DFT results

CsErSe₃Zn [Cmcm, #63]
functional: RPBE
ΔE_f: -1.38 eV/atom

cadmium chromium selenide spinel
functional: BEEF-vdW
ΔE_f: -0.59 eV/atom

A15 IrV₃ [Pm3̄n, #223]
functional: r²SCAN+D4
ΔE_f: -0.57 eV/atom

indium hydroxide (In(OH)₃) [R3̄, #148]
functional: B3LYP
ΔE_f: -1.29 eV/atom
experimental value: In(OH)3 (Im-3): formation enthalpy = -895 kJ/mol, or -1.33 eV/atom (298 K)